Calculated properties

Formula; Space group; Functional; Remark; Result
CsBa6Zr7O21; P2/m; r2SCAN; the magnetic order is undecided; "maximum local magnetic moment 0.08 Bohr magnetons; saturation magnetic polarisation J_s 0.02 T; absolute spin polarisation at the Fermi level 61 %; lowest energy among non-FM spin configurations, referenced to FM 1 meV per magnetic atom"
Mg4CdV3F16; Imm2; r2SCAN+U; the magnetic order is undecided; "maximum local magnetic moment 2.28 Bohr magnetons; saturation magnetic polarisation J_s 0.12 T; lowest energy among non-FM spin configurations, referenced to FM -1 meV per magnetic atom"
EuZn7V16O48; C2/m; r2SCAN; the magnetic order is undecided; "maximum local magnetic moment 6.36 Bohr magnetons; saturation magnetic polarisation J_s 0.10 T; lowest energy among non-FM spin configurations, referenced to FM 0.0 meV per magnetic atom"
BaMn3O4; Cccm; r2SCAN; -; "maximum local magnetic moment 3.20 Bohr magnetons; saturation magnetic polarisation J_s 0.00 T; absolute spin polarisation at the Fermi level 0.00 %"
Ag2BiO4; P2/m; r2SCAN; -; "maximum local magnetic moment 0.26 Bohr magnetons; saturation magnetic polarisation J_s 0.00 T; absolute spin polarisation at the Fermi level 0.00 %; lowest energy among non-FM spin configurations, referenced to FM -11 meV per magnetic atom"
Co5Ge2Sb; I4/mcm; r2SCAN; -; "maximum local magnetic moment 1.33 Bohr magnetons; saturation magnetic polarisation J_s 0.00 T; absolute spin polarisation at the Fermi level 0.00 %; lowest energy among non-FM spin configurations, referenced to FM -13 meV per magnetic atom"
rutile VO2; P42/mnm; r2SCAN; -; "maximum local magnetic moment 0.89 Bohr magnetons; saturation magnetic polarisation J_s 0.40 T; absolute spin polarisation at the Fermi level 100 %; lowest energy among non-FM spin configurations, referenced to FM 20 meV per magnetic atom"
Co2Ni8Ge; C2/m; r2SCAN; -; "maximum local magnetic moment 2.03 Bohr magnetons; saturation magnetic polarisation J_s 0.81 T; absolute spin polarisation at the Fermi level 62 %; lowest energy among non-FM spin configurations, referenced to FM 12 meV per magnetic atom"
Ti2V10W3Ag5; P4/mmm; r2SCAN; the magnetic order is undecided; "maximum local magnetic moment 0.64 Bohr magnetons; saturation magnetic polarisation J_s 0.00 T; absolute spin polarisation at the Fermi level 0.00 %; lowest energy among non-FM spin configurations, referenced to FM -1.4 meV per magnetic atom"
TlIr3O6; Cmcm; r2SCAN; -; "maximum local magnetic moment 0.09 Bohr magnetons; saturation magnetic polarisation J_s 0.04 T; absolute spin polarisation at the Fermi level 34 %"
Cu5O5N; P-1; r2SCAN+U+rVV10; -; "maximum local magnetic moment 0.65 Bohr magnetons; saturation magnetic polarisation J_s 0.00 T"
CoNiGeAs; Pmn2_1; r2SCAN+rVV10; -; "maximum local magnetic moment 0.62 Bohr magnetons; saturation magnetic polarisation J_s 0.14 T; absolute spin polarisation at the Fermi level 45 %; lowest energy among non-FM spin configurations, referenced to FM 12 meV per magnetic atom"
Ag14Hg6TcSi7O28; C2; r2SCAN; the magnetic order is undecided; "maximum local magnetic moment 2.09 Bohr magnetons; saturation magnetic polarisation J_s 0.06 T; absolute spin polarisation at the Fermi level 5 %; lowest energy among non-FM spin configurations, referenced to FM -1 meV per magnetic atom"
Co3V2O8 (cobalt orthovanadate); R-3m; r2SCAN+U; -; "maximum local magnetic moment 2.60 Bohr magnetons; saturation magnetic polarisation J_s 0.73 T; lowest energy among non-FM spin configurations, referenced to FM 1 meV per magnetic atom"
V3TcO6; R3; r2SCAN+U; -; "maximum local magnetic moment 1.72 Bohr magnetons; saturation magnetic polarisation J_s 0.00 T; lowest energy among non-FM spin configurations, referenced to FM -169 meV per magnetic atom"
PaFe2Ga; Fm-3m; r2SCAN; -; "maximum local magnetic moment 2.55 Bohr magnetons; saturation magnetic polarisation J_s 0.73 T; absolute spin polarisation at the Fermi level 25 %; lowest energy among non-FM spin configurations, referenced to FM 41.7 meV per magnetic atom"